- La3RhIn3Sn2 (10-10) surface (P-62m), 19.9 Å slab: PET-OMat-S (machine-learned potential) surface energy per unit area 0.6 J m⁻²
- SbTeBr (P3m1), nanosheet, layer count 2: HSE12 electron effective mass 0.19 m_0
- Al (Fm-3m), (001) surface, 8.0 Å film: LDA surface energy per unit area 1.1 J m⁻²; vs measured: Al (fcc, Fm-3m): mean surface energy = 1.169 J/m² (polycrystal, ultrasonic measurement)
- YbMgGe (Pnma), Mg_Ge^{×}, 24 atoms/cell: AM05 average DOS within approximately ±0.4 eV of the Fermi level 0.327 states/eV per atom
- Sc2RuCo (Fm-3m), (110) surface, 8.8 Å film: PBEsol average DOS within approximately ±0.2 eV of the Fermi level 1.085 states/eV per atom
- Sr3Pd7Si2 (C2/m), Bi_Si, 1 of 6 replaced: PBEsol average DOS within approximately ±0.4 eV of the Fermi level 0.400 states/eV per atom
- AlB2-type VB2 (10-11) surface, 15.6 Å slab: LDA WF 5.0 eV; vs measured: VB2 (P6/mmm): work function = 3.88 eV
- Ag3La2GaO6 (C2/m): LDA (remark: doubtful: it includes the strain energy of another functional's geometry) ΔHf -1.9 eV/atom
- ZrNCl, C substituting for N in a sheet, 1 in 8: r²SCAN (remark: doubtful: the moment doesn't fit the electron count, so bands are partly filled on this k-mesh) calculated largest energy gap near the Fermi level 1.881 eV, calculated energy separation between the highest filled and lowest empty states 0.000 eV
- LaPdGaAl (R3m), Cd_Ga, 1 of 8 replaced: vdW-DF2 (remark: doubtful: it includes the strain energy of another functional's geometry) substitution energy 0.8 eV
- La3Al4Ge2 (0 1 0) surface (C2/m), 8.6 Å slab: HSE06 calculated bandgap 0.0 eV
- BaScAuTe3 (P21/m): r²SCAN hole effective mass (harmonic mean over directions) 0.344 m_0